Calculated properties

bare Cu(111), surface Cu atom (bonded to 9 Cu, and to Al of the adsorbate; 0.1 Å above the adsorbate-free surface's top heavy atom) beside the adsorbed product of the step AlMe2(OiPr) → AlMe(OiPr)* + Me*, coverage 1.14 per nm²; r²SCAN on r²SCAN+rVV10 geometries (remark: the product may have lower forms); ground-state QTAIM charge of Cu: -0.04 e; final-state Bader charge of Cu, including the core-hole charge: 0.45 e
A-type La$_{2}$O$_{3}$, Cu$_{\mathrm{La}}$, charge 0, atom: Cu with 4 O at 1.84 to 1.90 Å and 2 La at 3.21 Å, part of the defect; r²SCAN; Cu Bader charge q (ground state): 1.17 e